Simulation summary

compound; symmetry; case; theory; remark; (2-/0) thermodynamic transition level above the valence band edge [eV]; (2-/0) thermodynamic transition level below the conduction band edge [eV]
BaSiO3; R-3m; interstitial O; r2SCAN with HSE06 band edges; further charges may be stable; 2.48; 2.83